We ran r2SCAN+rVV10 on an m-Hf0.5Zr0.5O2 (011) slab in vacuum (P21/c, 8 cation layers) (alternating Hf and Zr planes, 1×2 supercell, clean surfaces) (remark: the same calculation in HSE06 missed its lab check; the k-mesh can miss a band edge) and found that its ionisation energy (from the bulk band edge, mean of both faces) is 6.31 eV.
We ran r2SCAN+rVV10 on the 8-cation-layer CeO2(110) slab (fluorite, Fm-3m) in vacuum (Cl substituted for O at 2 Cl per O, 1 O replaced per 42 Å² on each face) (remark: the same calculation in HSE06 missed its lab check; the k-mesh can miss a band edge) and found that its ionisation energy (from the bulk band edge, mean of both faces) is 8.66 eV.
When a free-standing (101) film of 7 cation layers cut from monoclinic (P21/c) ZrO2 (bare) is calculated with r2SCAN+rVV10 (remark: not checked against measurements; the k-mesh can miss a band edge), the ionisation energy (mean of both faces) is 6.39 eV, the electron affinity (mean of both faces) is 1.95 eV and the theoretical band gap (counting any surface states) is 4.44 eV.
We ran r2SCAN+rVV10 on a free-standing TiO2(110) thin film (rutile, P42/mnm, 4 cation layers) (2×1 cell, with 1 × (O replaced by 2 F) on each face per 38 Å² cell) (remark: not checked against measurements; the k-mesh can miss a band edge) and found that its ionisation energy (mean of both faces) is 8.31 eV, its electron affinity (mean of both faces) is 5.83 eV and its theoretical band gap (counting any surface states) is 2.47 eV.
We ran one-shot HSE06 on r2SCAN+rVV10 orbitals and geometries on a substrate-free (100) film of beta-Ga2O3 (C2/m) made up of 6 cationic layers (indexed on a 12.2 × 3.0 × 5.8 Å cell, 2×1 cell, with 1 × (O replaced by 2 Cl) on each face per 35 Å² cell) (remark: not checked against measurements; the k-mesh can miss a band edge) and found that its ionisation energy (mean of both faces) is 9.09 eV, its electron affinity (mean of both faces) is 5.76 eV and its theoretical band gap (counting any surface states) is 3.33 eV.
We ran one-shot HSE06 on r2SCAN+rVV10 orbitals and geometries on a substrate-free HfO2 film with a thickness of 5 cation layers, cut parallel to the (111) plane of the polar Pca21 crystal (polar c axis, 1×2 supercell, 3 OH⁻ adsorbed on the positive surface and as many H⁺ on the negative surface per 90 Å² cell) (remark: this method missed its lab check; sensitive to the arrangement of H; the k-mesh can miss a band edge) and found that its ionisation energy (from the bulk band edge, polarization's positive face) is 7.39 eV and its ionisation energy (from the bulk band edge, polarization's negative face) is 6.55 eV.
We ran one-shot HSE06 on r2SCAN+rVV10 orbitals and geometries on a free-standing (001) film of 7 cation layers cut from rutile (P42/mnm) SnO2 (bare) (remark: not checked against measurements; the k-mesh can miss a band edge) and found that its ionisation energy (mean of both faces) is 7.55 eV.
When free-standing Al2O3(001) (θ parent phase, C2/m, thickness of 6 cation layers) (indexed on a 11.8 × 2.9 × 5.6 Å cell, 2×1 cell, with 1 × (O replaced by 2 Cl) on each face per 34 Å² cell) is calculated with r2SCAN+rVV10 (remark: not checked against measurements; the k-mesh can miss a band edge), the ionisation energy (mean of both faces) is 8.58 eV, the electron affinity (mean of both faces) is 3.39 eV and the theoretical band gap (counting any surface states) is 5.19 eV.
When free-standing wz-AlN(11-20) (bulk space group P6_3mc, thickness of 5 cation layers) (clean slab) is calculated with r2SCAN+rVV10 (remark: the same calculation in HSE06 missed its lab check; the k-mesh can miss a band edge), the ionisation energy (from the bulk band edge, mean of both faces) is 6.37 eV.
We ran one-shot HSE06 on r2SCAN+rVV10 orbitals and geometries on a substrate-free ZrO2 film 6 cation layers thick, cut parallel to the (101) plane of the tetragonal P42/nmc crystal (indexed on a 3.6 × 3.6 × 5.2 Å cell, bare, doped with 1 Ge for Zr per 45 Å² cell, dopants in the outermost cation layer) (remark: not checked against measurements; the k-mesh can miss a band edge) and found that its ionisation energy (face near the dopants) is 7.79 eV, its ionisation energy (far face) is 7.79 eV, its electron affinity (face near the dopants) is 2.41 eV, its electron affinity (far face) is 2.40 eV and its theoretical band gap (counting any surface states) is 5.39 eV.
When free-standing wz-GaN(10-10) (bulk space group P6_3mc, thickness of 6 cation layers) (2×1 lateral supercell (A = 33 Å²), top and bottom surfaces each carrying 3 H2O) is calculated with r2SCAN+rVV10 (remark: not checked against measurements; some molecules are loosely bound and turn easily; sensitive to the arrangement of H; the k-mesh can miss a band edge), the ionisation energy (mean of both faces) is 6.41 eV, the electron affinity (mean of both faces) is 3.82 eV and the theoretical band gap (counting any surface states) is 2.59 eV.
We ran one-shot HSE06 on r2SCAN+rVV10 orbitals and geometries on a free-standing rock-salt (Fm-3m) MgO(100) slab with 8 cation layers (2×2 lateral supercell (A = 35 Å²), top and bottom surfaces each carrying 2 HF) (remark: this method missed its lab check; sensitive to the arrangement of H; the k-mesh can miss a band edge) and found that its ionisation energy (from the bulk band edge, mean of both faces) is 7.36 eV.